DFT results

SrCaIr$_{4}$ intermetallic (F-43m, #216); DFT (r2SCAN); nearest neighbours (Ir–Ir): 2.69 Å; nearest neighbours (Ca–Ir): 3.16 Å; nearest neighbours (Sr–Ir): 3.16 Å
silver iridium oxide (Ag$_{2}$IrO$_{5}$) (C2/c, #15); DFT (r2SCAN); nearest neighbours (Ir–O): 1.89 Å; nearest neighbours (Ag–O): 2.12 Å
Sr$_{2}$AsH (P2$_{1}$/c, #14); r2SCAN+rVV10; nearest neighbours (Sr–H): 2.50 Å; nearest neighbours (Sr–As): 3.12 Å
calcium zirconium sulfide (CaZr$_{4}$S$_{8}$) (R-3m, #166); DFT (r2SCAN); nearest neighbours (Zr–S): 2.57 Å; nearest neighbours (Ca–S): 2.80 Å
Ca6Mg2In (P-3m1); DFT (r2SCAN); nearest neighbours (Ca–In): 3.24 Å; nearest neighbours (Ca–Mg): 3.37 Å
La$_{3}$Au$_{4}$Sn$_{2}$ intermetallic (C2/m, #12); DFT (r2SCAN); nearest neighbours (Au–Sn): 2.76 Å; nearest neighbours (La–Au): 3.19 Å
Mn$_{2}$Rh$_{9}$Pd intermetallic (P4/mmm, #123); DFT (r2SCAN); nearest neighbours (Mn–Rh): 2.68 Å; nearest neighbours (Rh–Rh): 2.68 Å; nearest neighbours (Rh–Pd): 2.69 Å
zirconium nickel silicide (Zr$_{3}$Ni$_{4}$Si$_{2}$) (P-62m, #189); DFT (r2SCAN); nearest neighbours (Ni–Si): 2.44 Å; nearest neighbours (Ni–Ni): 2.46 Å; nearest neighbours (Zr–Ni): 2.48 Å
Li$_{6}$Ge$_{2}$O$_{7}$ (P2$_{1}$/c, #14); DFT (r2SCAN); nearest neighbours (Ge–O): 1.73 Å; nearest neighbours (Li–O): 1.85 Å
Zr8Fe2Pd (C2/m); DFT (r2SCAN); nearest neighbours (Zr–Fe): 2.32 Å; nearest neighbours (Zr–Pd): 2.82 Å
tantalum niobium telluride (TaNb$_{2}$Te$_{6}$) (C2/m, #12); r2SCAN+rVV10; nearest neighbours (Nb–Te): 2.67 Å; nearest neighbours (Ta–Te): 2.82 Å
C$_{24}$H$_{46}$Cl$_{2}$P$_{2}$Pd (P-1, #2); r2SCAN+rVV10; nearest neighbours (C–H): 1.09 Å; nearest neighbours (C–P): 1.83 Å; nearest neighbours (Pd–Cl): 2.32 Å
strontium nickel zinc germanide (Sr$_{2}$Ni$_{3}$ZnGe$_{4}$) (P-4m2, #115); DFT (r2SCAN); nearest neighbours (Ni–Ge): 2.41 Å; nearest neighbours (Zn–Ge): 2.51 Å; nearest neighbours (Sr–Ge): 3.20 Å
Cu$_{2}$Co(AsO$_{4}$)$_{2}$ (P-1, #2); r2SCAN+U; nearest neighbours (As–O): 1.66 Å; nearest neighbours (Cu–O): 1.93 Å; nearest neighbours (Co–O): 1.98 Å
K2TlAs (P21/m); r2SCAN+rVV10; nearest neighbours (Tl–As): 2.81 Å; nearest neighbours (K–As): 3.37 Å
barium cerium vanadium oxide (Ba$_{4}$CeV$_{3}$O$_{12}$) (Im-3m, #229); r2SCAN+U; nearest neighbours (V–O): 1.88 Å; nearest neighbours (Ce–O): 2.19 Å; nearest neighbours (Ba–O): 2.88 Å